Relaxed structures from a DFT study of the reaction O-H* + O-Zr(NEtMe)3* → (O)2Zr(NEtMe)2* + HNEtMe (later ligand exchange; following O-H* + Zr(NEtMe)4 → O-Zr(NEtMe)3* + HNEtMe; the grafted Zr is bonded to one O and one OH of the surface) on hydroxylated hexagonal La2O3(0001), with 10.0 OH per nm²

They can include metastable forms and reference structures, such as a clean host or a free molecule. Learned potentials proposed many of the starting structures, and made any amorphous part.

A slab (C9H35La36N3O60Zr), relaxed in r2SCAN+rVV10 with the first 45 atoms held:
144
Lattice="11.7859 0 0 -5.893 10.2069 0 0 0 30" pbc="T T F"
O 1.963 1.134 6
O 5.891 1.134 6
O 9.82 1.134 6
O -0.001 4.536 6
O 3.927 4.536 6
O 7.856 4.536 6
O -1.966 7.938 6
O 1.963 7.938 6
O 5.891 7.938 6
La -0.001 2.267 6.603
La 3.928 2.267 6.603
La 7.856 2.267 6.603
La -1.965 5.67 6.603
La 1.963 5.67 6.603
La 5.892 5.67 6.603
La -3.93 9.072 6.603
La -0.001 9.072 6.603
La 3.928 9.072 6.603
O 3.926 0 8.106
O 7.855 0 8.106
O 11.784 0 8.106
O 1.962 3.402 8.106
O 5.891 3.402 8.106
O 9.82 3.402 8.106
O -0.002 6.805 8.106
O 3.926 6.805 8.106
O 7.855 6.805 8.106
La 1.96 1.131 9.585
La 5.888 1.131 9.585
La 9.817 1.131 9.585
La -0.005 4.533 9.585
La 3.924 4.533 9.585
La 7.853 4.533 9.585
La -1.969 7.936 9.585
La 1.96 7.936 9.585
La 5.888 7.936 9.585
O -0.004 2.265 10.241
O 3.924 2.265 10.241
O 7.853 2.265 10.241
O -1.968 5.668 10.241
O 1.96 5.668 10.241
O 5.889 5.668 10.241
O -3.933 9.07 10.241
O -0.004 9.07 10.241
O 3.924 9.07 10.241
O 5.903 1.047 12.022
O 1.885 1.181 12.045
O 9.888 1.159 12.044
O 5.891 7.928 11.967
O 3.996 4.582 12.074
O 7.812 4.578 12.102
O -1.954 7.9 12.123
O 1.907 7.879 12.125
O -0.015 4.559 12.261
La -0.016 9.065 12.647
La 3.923 2.228 12.676
La 7.878 2.224 12.675
La 2.05 5.626 12.746
La 5.894 5.774 12.734
La 3.956 9.078 12.749
La -0.005 2.246 12.809
La -2.053 5.648 12.779
La -3.996 9.113 12.751
O 5.922 2.825 14.166
O 5.757 9.851 14.233
O 2.607 3.267 14.339
O 4.018 7.146 14.319
O -4.041 7.319 14.34
O 8.132 0.153 14.425
O 3.661 0.28 14.39
O 9.269 3.182 14.35
H 5.908 3.68 14.667
O -0.052 8.663 14.98
O 1.645 5.839 15.112
O 5.946 5.213 15.247
O -1.764 5.801 15.175
O 0.098 2.352 15.338
La 5.905 0.797 15.66
La 9.844 1.315 15.738
La 5.889 7.835 15.73
La 3.723 4.742 15.812
La 2.174 1.443 15.863
La 8.091 4.563 15.924
La 1.984 7.981 15.89
La -2.091 8.009 15.952
La -0.011 4.629 16.199
O 7.608 2.235 16.742
O 4.405 2.515 16.676
O -4.29 9.434 16.758
O 4.055 9.422 16.935
O -0.027 6.908 17.239
O 7.902 6.62 17.281
O 3.846 6.69 17.318
O -1.807 3.519 17.39
O 1.941 3.648 17.382
O -1.447 9.938 17.404
H 4.375 2.378 17.629
O 1.257 9.672 17.622
H 7.314 2.092 17.667
H 4.073 8.821 17.688
H -4.062 9.291 17.682
H 2.122 10.065 17.791
H 7.857 6.665 18.241
H -0.036 7.225 18.159
H 9.638 3.272 18.254
H 2.128 3.546 18.319
H 3.744 6.538 18.263
H 2.495 0.884 18.71
Zr -0.416 9.957 19.051
H -1.711 6.029 19.225
H 8.567 0.898 19.319
H 6.317 3.681 19.34
N 6.581 1.576 19.495
H 2.093 8.242 19.646
H 4.849 2.747 19.703
H 1.511 6.581 19.718
H 0.397 0.164 19.776
C 2.49 0.768 19.801
H -4.342 9.02 19.784
H 8.409 2.565 19.851
C 5.924 2.806 19.894
C 7.961 1.559 19.957
N 0.029 8.102 20.003
H -0.387 5.32 20.146
N 3.803 0.332 20.2
H 2.261 1.765 20.224
C -1.274 5.954 20.224
C 1.377 7.587 20.152
C -4.541 10.022 20.179
C -0.938 7.339 20.785
H -1.986 5.442 20.878
H -1.861 7.924 20.85
H 6.037 3.036 20.964
H 1.673 7.523 21.211
H -4.644 9.932 21.261
C 8.134 1.102 21.406
H 7.785 0.072 21.521
C 4.025 0.473 21.626
H 9.182 1.144 21.714
H -0.567 7.219 21.818
H 5.058 0.206 21.878
H 3.862 1.509 21.968
H 7.556 1.729 22.087
H -2.516 10.032 22.233

A slab (C9H35La36N3O60Zr), relaxed in r2SCAN+rVV10 with the first 45 atoms held:
144
Lattice="11.7859 0 0 -5.893 10.2069 0 0 0 30" pbc="T T F"
O 1.963 1.134 6
O 5.891 1.134 6
O 9.82 1.134 6
O -0.001 4.536 6
O 3.927 4.536 6
O 7.856 4.536 6
O -1.966 7.938 6
O 1.963 7.938 6
O 5.891 7.938 6
La -0.001 2.267 6.603
La 3.928 2.267 6.603
La 7.856 2.267 6.603
La -1.965 5.67 6.603
La 1.963 5.67 6.603
La 5.892 5.67 6.603
La -3.93 9.072 6.603
La -0.001 9.072 6.603
La 3.928 9.072 6.603
O 3.926 0 8.106
O 7.855 0 8.106
O 11.784 0 8.106
O 1.962 3.402 8.106
O 5.891 3.402 8.106
O 9.82 3.402 8.106
O -0.002 6.805 8.106
O 3.926 6.805 8.106
O 7.855 6.805 8.106
La 1.96 1.131 9.585
La 5.888 1.131 9.585
La 9.817 1.131 9.585
La -0.005 4.533 9.585
La 3.924 4.533 9.585
La 7.853 4.533 9.585
La -1.969 7.936 9.585
La 1.96 7.936 9.585
La 5.888 7.936 9.585
O -0.004 2.265 10.241
O 3.924 2.265 10.241
O 7.853 2.265 10.241
O -1.968 5.668 10.241
O 1.96 5.668 10.241
O 5.889 5.668 10.241
O -3.933 9.07 10.241
O -0.004 9.07 10.241
O 3.924 9.07 10.241
O 5.901 1.044 12.021
O 1.886 1.182 12.046
O 9.887 1.159 12.044
O 5.891 7.93 11.969
O 3.998 4.578 12.074
O 7.812 4.58 12.104
O -1.953 7.9 12.122
O 1.907 7.878 12.128
O -0.017 4.563 12.261
La 3.923 2.226 12.676
La 7.876 2.223 12.672
La 2.05 5.623 12.745
La 5.893 5.775 12.731
La -0.015 9.062 12.65
La 3.957 9.079 12.749
La -0.006 2.249 12.806
La -2.053 5.65 12.784
La -3.992 9.113 12.753
O 5.925 2.814 14.169
O 5.759 9.862 14.24
O 9.27 3.186 14.342
O 2.606 3.264 14.335
O 4.014 7.151 14.321
O -4.039 7.33 14.345
O 8.127 0.145 14.417
O 3.655 0.271 14.402
H 5.903 3.678 14.657
O -0.064 8.653 14.99
O 1.64 5.834 15.107
O 5.936 5.205 15.23
O -1.775 5.809 15.191
O 0.093 2.361 15.333
La 5.905 0.793 15.662
La 9.845 1.313 15.727
La 5.891 7.835 15.733
La 3.719 4.736 15.812
La 2.16 1.439 15.856
La 8.078 4.552 15.918
La 1.989 7.976 15.877
La -2.092 8.008 15.975
La -0.019 4.634 16.205
O 7.62 2.228 16.738
O 4.398 2.503 16.667
O -4.284 9.434 16.789
O 4.06 9.424 16.93
O 7.831 6.609 17.25
O 3.84 6.688 17.314
O -0.016 6.891 17.275
O -1.808 3.518 17.391
O 1.941 3.635 17.37
O -1.428 9.947 17.45
H 4.312 2.342 17.613
O 1.274 9.68 17.587
H 7.34 2.071 17.669
H 4.067 8.822 17.683
H -4.06 9.297 17.716
H 2.143 10.071 17.744
H 9.602 3.239 18.229
H 7.783 6.664 18.208
H 0.051 7.245 18.182
H 2.074 3.569 18.319
H 3.738 6.544 18.26
H 2.466 0.752 18.86
H -2.101 6.809 19.099
Zr -0.361 9.983 19.068
H 8.617 0.76 19.401
N 6.689 1.585 19.471
H 5.05 2.899 19.461
H 6.628 3.704 19.455
H 8.572 2.484 19.749
H 2.189 8.622 19.792
C 6.066 2.837 19.854
H 1.863 6.883 19.863
C 2.555 0.757 19.953
C 8.057 1.525 19.957
N 0.148 8.126 19.992
H 1.128 2.387 20.085
C -2.106 7.123 20.146
H 2.83 2.902 20.189
H -2.564 8.114 20.218
H 1.829 0.007 20.329
N 3.906 0.37 20.276
C 1.549 7.867 20.26
C 2.114 2.125 20.479
H -0.244 6.141 20.538
H -2.716 6.414 20.712
C -0.681 7.147 20.672
H 5.985 2.984 20.942
H 1.779 7.861 21.338
C 8.202 1.23 21.451
H 2.047 2.139 21.568
C 4.15 0.327 21.704
H 7.78 0.251 21.689
H 9.253 1.232 21.752
H -0.687 7.326 21.762
H -0.755 10.104 21.906
H 7.68 1.975 22.054
H 4.129 1.316 22.185
H -2.481 9.901 22.227

A slab (C9H35La36N3O60Zr), relaxed in r2SCAN+rVV10 with the first 45 atoms held:
144
Lattice="11.7859 0 0 -5.893 10.2069 0 0 0 30" pbc="T T F"
O 1.963 1.134 6
O 5.891 1.134 6
O 9.82 1.134 6
O -0.001 4.536 6
O 3.927 4.536 6
O 7.856 4.536 6
O -1.966 7.938 6
O 1.963 7.938 6
O 5.891 7.938 6
La -0.001 2.267 6.603
La 3.928 2.267 6.603
La 7.856 2.267 6.603
La -1.965 5.67 6.603
La 1.963 5.67 6.603
La 5.892 5.67 6.603
La -3.93 9.072 6.603
La -0.001 9.072 6.603
La 3.928 9.072 6.603
O 3.926 0 8.106
O 7.855 0 8.106
O 11.784 0 8.106
O 1.962 3.402 8.106
O 5.891 3.402 8.106
O 9.82 3.402 8.106
O -0.002 6.805 8.106
O 3.926 6.805 8.106
O 7.855 6.805 8.106
La 1.96 1.131 9.585
La 5.888 1.131 9.585
La 9.817 1.131 9.585
La -0.005 4.533 9.585
La 3.924 4.533 9.585
La 7.853 4.533 9.585
La -1.969 7.936 9.585
La 1.96 7.936 9.585
La 5.888 7.936 9.585
O -0.004 2.265 10.241
O 3.924 2.265 10.241
O 7.853 2.265 10.241
O -1.968 5.668 10.241
O 1.96 5.668 10.241
O 5.889 5.668 10.241
O -3.933 9.07 10.241
O -0.004 9.07 10.241
O 3.924 9.07 10.241
O 5.903 1.046 12.022
O 1.884 1.18 12.046
O 9.888 1.159 12.044
O 5.891 7.929 11.969
O 3.997 4.583 12.073
O 7.811 4.579 12.102
O -1.955 7.9 12.124
O 1.907 7.879 12.125
O -0.015 4.561 12.257
La -0.016 9.063 12.648
La 3.924 2.228 12.675
La 7.878 2.223 12.674
La 2.049 5.625 12.747
La 5.894 5.774 12.734
La 3.956 9.078 12.75
La -0.006 2.248 12.807
La -2.052 5.647 12.779
La -3.995 9.113 12.752
O 5.923 2.825 14.166
O 5.752 9.855 14.24
O 9.268 3.182 14.345
O 2.609 3.269 14.335
O 4.018 7.148 14.323
O -4.04 7.324 14.348
O 8.13 0.149 14.425
O 3.662 0.28 14.388
H 5.908 3.681 14.667
O -0.054 8.661 14.983
O 1.644 5.841 15.113
O 5.948 5.213 15.247
O -1.763 5.8 15.176
O 0.099 2.36 15.333
La 5.905 0.796 15.657
La 9.85 1.313 15.733
La 5.887 7.835 15.736
La 3.723 4.743 15.811
La 2.172 1.444 15.857
La 8.091 4.559 15.922
La 1.984 7.982 15.892
La -2.092 8.004 15.955
La -0.011 4.634 16.21
O 7.612 2.232 16.74
O 4.406 2.513 16.67
O -4.291 9.436 16.763
O 4.051 9.426 16.938
O 7.906 6.614 17.282
O 3.844 6.691 17.319
O -0.026 6.902 17.251
O -1.801 3.5 17.387
O 1.948 3.648 17.376
O -1.452 9.94 17.408
H 4.355 2.383 17.623
O 1.251 9.678 17.627
H 7.314 2.088 17.663
H 4.07 8.833 17.697
H -4.063 9.294 17.688
H 2.115 10.075 17.789
H -0.006 7.279 18.149
H 9.616 3.231 18.232
H 7.9 6.634 18.243
H 2.121 3.541 18.316
H 3.74 6.537 18.263
H 2.503 0.926 18.656
Zr -0.43 9.989 19.054
H 6.328 3.698 19.242
H 8.555 0.887 19.352
N 6.58 1.6 19.493
H 4.857 2.792 19.663
H 2.059 8.259 19.731
H 0.372 0.397 19.762
C 2.493 0.885 19.752
H 8.418 2.586 19.786
C 5.935 2.852 19.84
H 1.46 6.596 19.838
H -4.445 9.194 19.86
C 7.96 1.592 19.952
H -0.936 6.218 19.962
N -0.018 8.114 19.959
H 2.312 1.92 20.106
H -2.024 7.602 20.075
C 1.307 0.022 20.189
N 3.785 0.418 20.181
C 1.319 7.622 20.227
C -1.06 7.214 20.428
H 6.061 3.13 20.897
H 1.2 0.009 21.275
H 1.573 7.6 21.296
C 8.133 1.222 21.426
H 7.786 0.201 21.602
C 3.998 0.625 21.6
H 9.181 1.285 21.73
H 5.024 0.355 21.875
H 3.85 1.68 21.889
C -1.13 7.044 21.944
H 7.554 1.888 22.068
H 3.333 0.019 22.233
H -1.965 6.394 22.219
H -0.219 6.592 22.34
H -1.27 8.011 22.43

A slab (C9H35La36N3O60Zr), relaxed in r2SCAN+rVV10 with the first 45 atoms held:
144
Lattice="11.7859 0 0 -5.893 10.2069 0 0 0 30" pbc="T T F"
O 1.963 1.134 6
O 5.892 1.134 6
O 9.82 1.134 6
O -0.001 4.536 6
O 3.927 4.536 6
O 7.856 4.536 6
O -1.966 7.938 6
O 1.963 7.938 6
O 5.892 7.938 6
La -0.001 2.267 6.603
La 3.928 2.267 6.603
La 7.856 2.267 6.603
La -1.965 5.67 6.603
La 1.963 5.67 6.603
La 5.892 5.67 6.603
La -3.93 9.072 6.603
La -0.001 9.072 6.603
La 3.928 9.072 6.603
O 3.926 0 8.106
O 7.855 0 8.106
O 11.784 0 8.106
O 1.962 3.402 8.106
O 5.891 3.402 8.106
O 9.82 3.402 8.106
O -0.002 6.805 8.106
O 3.926 6.805 8.106
O 7.855 6.805 8.106
La 1.96 1.131 9.585
La 5.888 1.131 9.585
La 9.817 1.131 9.585
La -0.005 4.533 9.585
La 3.924 4.533 9.585
La 7.853 4.533 9.585
La -1.969 7.936 9.585
La 1.96 7.936 9.585
La 5.888 7.936 9.585
O -0.004 2.265 10.241
O 3.924 2.265 10.241
O 7.853 2.265 10.241
O -1.968 5.668 10.241
O 1.96 5.668 10.241
O 5.889 5.668 10.241
O -3.933 9.07 10.241
O -0.004 9.07 10.241
O 3.924 9.07 10.241
O 5.903 1.045 12.025
O 1.885 1.177 12.042
O 9.889 1.162 12.047
O 5.89 7.927 11.97
O 3.996 4.583 12.075
O 7.81 4.58 12.099
O -1.953 7.895 12.119
O 1.912 7.882 12.13
O -0.021 4.563 12.252
La -0.018 9.06 12.645
La 3.921 2.228 12.67
La 7.876 2.226 12.672
La 2.043 5.621 12.742
La 5.894 5.773 12.735
La 0 2.251 12.803
La -2.056 5.65 12.785
La -3.99 9.108 12.755
La 3.963 9.082 12.751
O 5.918 2.835 14.158
O 5.791 9.864 14.24
O 2.571 3.267 14.304
O 4.019 7.162 14.328
O -4.045 7.306 14.347
O 8.138 0.151 14.422
O 3.654 0.261 14.38
O 9.242 3.191 14.358
H 5.902 3.686 14.667
O -0.052 8.655 14.98
O 1.639 5.836 15.111
O -1.765 5.809 15.184
O 0.065 2.374 15.333
O 5.929 5.211 15.262
La 5.902 0.793 15.642
La 9.826 1.327 15.744
La 5.897 7.831 15.74
La 2.129 1.426 15.816
La 3.704 4.727 15.804
La 8.08 4.571 15.929
La 2 7.981 15.869
La -2.072 8.01 15.988
La -0.02 4.642 16.221
O 4.343 2.469 16.603
O 7.587 2.243 16.754
O -4.263 9.429 16.782
O 4.081 9.423 16.928
O 7.901 6.616 17.296
O 3.828 6.683 17.31
O -0.045 6.904 17.261
O -1.824 3.52 17.404
O 1.935 3.637 17.37
O -1.38 9.964 17.438
H 4.265 2.303 17.548
O 1.295 9.682 17.579
H 7.397 2.06 17.7
H 4.081 8.833 17.69
H -4.067 9.296 17.715
H 2.17 10.051 17.753
H 3.728 6.505 18.25
H -0.026 7.287 18.158
H 9.623 3.303 18.277
H 2.131 3.52 18.303
H 7.887 6.633 18.257
H 5.577 3.699 18.444
H 2.586 0.968 18.677
Zr -0.321 10.036 19.068
H 9.014 1.536 19.501
C 5.469 3.561 19.524
H 2.02 7.969 19.505
N 6.872 1.502 19.601
H 4.564 2.976 19.713
H 0.504 0.336 19.828
C 2.596 0.928 19.773
H 7.581 3.462 19.846
H 1.253 6.446 19.924
H -4.244 9.187 19.89
H 2.414 10.166 19.863
C 8.178 1.034 20.031
H 5.348 4.544 19.985
N -0.002 8.135 19.959
H 2.367 1.952 20.132
C 6.686 2.854 20.092
H -1.138 6.348 20.096
C 1.466 0.004 20.231
N 3.918 0.528 20.179
C 1.293 7.518 20.194
H -2.046 7.858 20.325
C -1.093 7.363 20.529
H 8.348 1.205 21.106
H 6.633 2.865 21.196
H -4.51 10.186 21.318
C 4.158 0.739 21.592
H -1.02 7.249 21.62
C 1.81 7.65 21.625
H 2.79 7.177 21.732
H 5.199 0.504 21.841
H 3.982 1.787 21.89
H 1.905 8.703 21.901
H 3.53 0.107 22.237
H 1.135 7.176 22.338

A slab (C9H35La36N3O60Zr), relaxed in r2SCAN+rVV10 with the first 45 atoms held:
144
Lattice="11.7859 0 0 -5.893 10.2069 0 0 0 30" pbc="T T F"
O 1.963 1.134 6
O 5.891 1.134 6
O 9.82 1.134 6
O -0.001 4.536 6
O 3.927 4.536 6
O 7.856 4.536 6
O -1.966 7.938 6
O 1.963 7.938 6
O 5.891 7.938 6
La -0.001 2.267 6.603
La 3.928 2.267 6.603
La 7.856 2.267 6.603
La -1.965 5.67 6.603
La 1.963 5.67 6.603
La 5.892 5.67 6.603
La -3.93 9.072 6.603
La -0.001 9.072 6.603
La 3.928 9.072 6.603
O 3.926 0 8.106
O 7.855 0 8.106
O 11.784 0 8.106
O 1.962 3.402 8.106
O 5.891 3.402 8.106
O 9.82 3.402 8.106
O -0.002 6.805 8.106
O 3.926 6.805 8.106
O 7.855 6.805 8.106
La 1.96 1.131 9.585
La 5.888 1.131 9.585
La 9.817 1.131 9.585
La -0.005 4.533 9.585
La 3.924 4.533 9.585
La 7.853 4.533 9.585
La -1.969 7.936 9.585
La 1.96 7.936 9.585
La 5.888 7.936 9.585
O -0.004 2.265 10.241
O 3.924 2.265 10.241
O 7.853 2.265 10.241
O -1.968 5.668 10.241
O 1.96 5.668 10.241
O 5.889 5.668 10.241
O -3.933 9.07 10.241
O -0.004 9.07 10.241
O 3.924 9.07 10.241
O 5.903 1.047 12.023
O 1.884 1.18 12.045
O 9.888 1.158 12.044
O 5.891 7.928 11.968
O 3.998 4.582 12.074
O 7.812 4.578 12.102
O -1.955 7.901 12.124
O 1.907 7.879 12.125
O -0.015 4.56 12.261
La -0.016 9.064 12.648
La 3.923 2.228 12.676
La 7.878 2.223 12.675
La 2.05 5.625 12.746
La 5.894 5.773 12.734
La -0.007 2.247 12.807
La -2.053 5.647 12.778
La -3.996 9.113 12.751
La 3.955 9.076 12.75
O 5.923 2.827 14.166
O 5.751 9.849 14.241
O 9.27 3.179 14.35
O 2.607 3.271 14.337
O 4.021 7.144 14.321
O -4.04 7.327 14.347
O 8.129 0.151 14.427
O 3.66 0.281 14.388
H 5.909 3.682 14.667
O -0.054 8.663 14.981
O 1.644 5.843 15.111
O 5.95 5.214 15.249
O -1.766 5.798 15.173
O 0.101 2.351 15.333
La 5.904 0.797 15.66
La 9.848 1.311 15.737
La 5.888 7.838 15.734
La 3.724 4.746 15.81
La 2.176 1.444 15.862
La 8.091 4.558 15.926
La -2.094 8.006 15.948
La 1.98 7.982 15.896
La -0.01 4.627 16.193
O 7.608 2.23 16.743
O 4.407 2.518 16.67
O -4.295 9.44 16.77
O 4.045 9.423 16.939
O -0.026 6.905 17.238
O 7.913 6.614 17.283
O 3.846 6.691 17.321
O -1.798 3.5 17.384
O 1.943 3.653 17.378
O -1.458 9.94 17.4
H 4.368 2.391 17.624
O 1.245 9.671 17.63
H 7.314 2.088 17.667
H 4.069 8.826 17.694
H -4.047 9.304 17.69
H 2.108 10.067 17.8
H 9.645 3.262 18.249
H 7.884 6.658 18.243
H -0.04 7.226 18.158
H 2.117 3.555 18.318
H 3.746 6.537 18.265
H 2.509 0.955 18.686
Zr -0.437 9.961 19.052
H -1.655 5.951 19.21
H 8.546 0.887 19.346
H 6.289 3.673 19.277
N 6.563 1.575 19.504
H 4.828 2.748 19.689
H 1.504 6.607 19.745
H 2.06 8.279 19.717
H 0.367 0.471 19.78
C 2.502 0.884 19.78
H 8.392 2.582 19.785
C 5.905 2.816 19.866
H -4.502 9.229 19.854
C 7.947 1.583 19.952
N -0.013 8.1 20
C 1.287 0.055 20.202
N 3.779 0.358 20.189
H 2.362 1.916 20.162
H -0.354 5.312 20.214
C -1.262 5.921 20.229
C 1.338 7.604 20.189
C -0.993 7.332 20.758
H -1.935 7.892 20.759
H 6.029 3.084 20.926
H -1.989 5.407 20.866
H 1.178 0.028 21.288
H 1.598 7.53 21.257
C 8.136 1.21 21.424
H 7.801 0.184 21.597
C 4.003 0.49 21.615
H 9.185 1.285 21.721
H -0.673 7.258 21.812
H 5.02 0.174 21.872
H 3.89 1.534 21.954
H 7.554 1.867 22.073
H -2.572 10.083 22.222

A slab (C6H26La36N2O60Zr), relaxed in r2SCAN+rVV10 with the first 45 atoms held:
131
Lattice="11.7859 0 0 -5.893 10.2069 0 0 0 30" pbc="T T F"
O 1.963 1.134 6
O 5.891 1.134 6
O 9.82 1.134 6
O -0.001 4.536 6
O 3.927 4.536 6
O 7.856 4.536 6
O -1.966 7.938 6
O 1.963 7.938 6
O 5.891 7.938 6
La -0.001 2.267 6.603
La 3.928 2.267 6.603
La 7.856 2.267 6.603
La -1.965 5.67 6.603
La 1.963 5.67 6.603
La 5.892 5.67 6.603
La -3.93 9.072 6.603
La -0.001 9.072 6.603
La 3.928 9.072 6.603
O 3.926 0 8.106
O 7.855 0 8.106
O 11.784 0 8.106
O 1.962 3.402 8.106
O 5.891 3.402 8.106
O 9.82 3.402 8.106
O -0.002 6.805 8.106
O 3.926 6.805 8.106
O 7.855 6.805 8.106
La 1.96 1.131 9.585
La 5.888 1.131 9.585
La 9.817 1.131 9.585
La -0.005 4.533 9.585
La 3.924 4.533 9.585
La 7.853 4.533 9.585
La -1.969 7.936 9.585
La 1.96 7.936 9.585
La 5.888 7.936 9.585
O -0.004 2.265 10.241
O 3.924 2.265 10.241
O 7.853 2.265 10.241
O -1.968 5.668 10.241
O 1.96 5.668 10.241
O 5.889 5.668 10.241
O -3.933 9.07 10.241
O -0.004 9.07 10.241
O 3.924 9.07 10.241
O 5.898 1.033 12.007
O 1.897 1.193 12.033
O 9.878 1.18 12.034
O 5.876 7.947 11.954
O 3.996 4.57 12.094
O 7.789 4.565 12.095
O 1.928 7.873 12.143
O -0.001 4.564 12.229
O -1.943 7.884 12.167
La 3.939 2.21 12.678
La 7.854 2.213 12.685
La 5.897 5.799 12.745
La -4.013 9.126 12.717
La 0 9.056 12.664
La -0.009 2.247 12.799
La -2.052 5.608 12.76
La 2.053 5.614 12.759
La 3.972 9.11 12.75
O 5.842 10.006 14.202
O 5.895 2.711 14.251
O 2.63 3.207 14.346
O 9.224 3.208 14.329
O 4.066 7.226 14.334
O -4.105 7.252 14.257
O 3.611 0.141 14.39
O 8.199 0.142 14.43
H 5.912 3.6 14.687
O 0.024 8.624 14.995
O 5.916 5.16 15.24
O -1.708 5.828 15.162
O 1.735 5.789 15.161
O 0.038 2.493 15.339
La 9.836 1.36 15.724
La -2.192 8.058 15.706
La 5.888 0.716 15.813
La 2.029 1.403 15.782
La 5.903 7.774 15.804
La 3.739 4.607 15.877
La 8.096 4.606 15.903
La 2.123 7.976 15.853
La 0.013 4.746 16.321
O 4.287 2.332 16.769
O 7.586 2.253 16.758
O -4.293 9.431 16.784
O 4.169 9.422 16.89
O 7.87 6.627 17.156
O 3.935 6.622 17.269
O -1.863 3.574 17.425
O 1.889 3.551 17.41
O -1.39 9.65 17.396
O 0.204 6.944 17.486
H -3.877 9.261 17.638
O 1.304 9.628 17.591
H 4.175 2.081 17.693
H 7.683 2.224 17.715
H 4.22 9.083 17.789
H -3.445 6.928 17.97
H 2.056 9.95 18.092
H 3.86 6.638 18.228
H 2.135 3.463 18.335
H 9.737 3.52 18.366
Zr -0.355 8.446 18.575
H 6.767 7.981 19.209
N -2.238 7.579 19.331
H 5.836 1.077 19.388
H -1.322 5.706 19.53
H -3.026 9.484 19.593
H -3.018 5.698 20.009
C -2.098 6.306 20.019
C -3.085 8.498 20.078
C -4.559 8.097 20.195
H 1.375 6.868 20.401
N 0.678 8.849 20.385
C 5.867 0.987 20.48
H 7.899 0.27 20.586
H 2.657 8.083 20.583
H 7.113 7.151 20.727
H 6.67 8.857 20.749
H 4.867 0.711 20.825
C 1.606 7.844 20.845
H 6.111 1.969 20.889
C 0.993 10.148 20.911
H -1.805 6.429 21.077
H -2.692 8.642 21.103
H 1.58 7.714 21.939
H 1.041 10.126 22.014

A slab (C6H26La36N2O60Zr), relaxed in r2SCAN+rVV10 with the first 45 atoms held:
131
Lattice="11.7859 0 0 -5.893 10.2069 0 0 0 30" pbc="T T F"
O 1.963 1.134 6
O 5.891 1.134 6
O 9.82 1.134 6
O -0.001 4.536 6
O 3.927 4.536 6
O 7.856 4.536 6
O -1.966 7.938 6
O 1.963 7.938 6
O 5.891 7.938 6
La -0.001 2.267 6.603
La 3.928 2.267 6.603
La 7.856 2.267 6.603
La -1.965 5.67 6.603
La 1.963 5.67 6.603
La 5.892 5.67 6.603
La -3.93 9.072 6.603
La -0.001 9.072 6.603
La 3.928 9.072 6.603
O 3.926 0 8.106
O 7.855 0 8.106
O 11.784 0 8.106
O 1.962 3.402 8.106
O 5.891 3.402 8.106
O 9.82 3.402 8.106
O -0.002 6.805 8.106
O 3.926 6.805 8.106
O 7.855 6.805 8.106
La 1.96 1.131 9.585
La 5.888 1.131 9.585
La 9.817 1.131 9.585
La -0.005 4.533 9.585
La 3.924 4.533 9.585
La 7.853 4.533 9.585
La -1.969 7.936 9.585
La 1.96 7.936 9.585
La 5.888 7.936 9.585
O -0.004 2.265 10.241
O 3.924 2.265 10.241
O 7.853 2.265 10.241
O -1.968 5.668 10.241
O 1.96 5.668 10.241
O 5.889 5.668 10.241
O -3.933 9.07 10.241
O -0.004 9.07 10.241
O 3.924 9.07 10.241
O 5.888 1.044 12.014
O 1.895 1.177 12.034
O 9.882 1.178 12.037
O 5.89 7.93 11.954
O 3.983 4.577 12.091
O 7.795 4.573 12.09
O -1.936 7.887 12.133
O 1.927 7.887 12.136
O -0.008 4.562 12.274
La 3.917 2.223 12.674
La 7.859 2.221 12.675
La 5.89 5.784 12.74
La -3.994 9.105 12.739
La -0.005 9.062 12.653
La 3.989 9.105 12.737
La -0.002 2.232 12.81
La -2.063 5.635 12.768
La 2.048 5.631 12.763
O 5.889 2.78 14.191
O 5.889 9.918 14.173
O 2.544 3.234 14.327
O -4.05 7.218 14.298
O 4.043 7.213 14.296
O 3.642 0.198 14.399
O 8.138 0.18 14.403
O 9.205 3.22 14.351
H 5.89 3.644 14.676
O -0.009 8.622 14.987
O 5.893 5.186 15.247
O -1.71 5.814 15.174
O 1.684 5.833 15.177
O -0.007 2.404 15.353
La 5.88 0.762 15.703
La 2.051 1.386 15.792
La 9.725 1.384 15.8
La 5.894 7.806 15.768
La -2.122 8.03 15.847
La 2.119 8.043 15.824
La 3.703 4.649 15.861
La 8.068 4.634 15.887
La -0.008 4.633 16.188
O 7.502 2.347 16.735
O 4.265 2.363 16.684
O -4.279 9.421 16.781
O 4.264 9.418 16.783
O 3.913 6.645 17.231
O 7.895 6.64 17.257
O -1.865 3.582 17.407
O 1.869 3.612 17.408
O 1.437 9.696 17.431
O -0.077 7.137 17.482
O -1.498 9.721 17.464
H 4.291 2.152 17.626
H -3.85 9.324 17.639
H 7.427 2.096 17.665
H 3.911 9.271 17.666
H 3.869 6.728 18.187
H -3.873 6.754 18.211
H 9.615 3.413 18.301
H 2.157 3.465 18.313
H -0.204 6.796 18.385
Zr -0.016 9.255 18.632
H 8.502 0.715 19.263
H 1.896 6.253 19.266
H 3.716 1.101 19.42
N 5.789 0.93 19.685
H 4.551 2.66 19.656
H 2.57 7.811 19.771
H 6.996 2.642 19.941
C 4.536 1.59 19.956
C 2.15 6.865 20.136
C 8.187 0.877 20.298
N -0.086 7.861 20.281
C 6.861 1.621 20.362
H -1.98 8.733 20.568
H 2.929 6.351 20.705
H 8.97 1.427 20.823
H 2.2 10.101 20.773
H 4.275 1.589 21.029
C 0.923 7.125 20.998
C -1.248 8.109 21.103
H 6.605 1.789 21.423
H 0.533 6.156 21.361
H -1.776 7.183 21.389
H 1.234 7.67 21.911
H -1.004 8.645 22.037
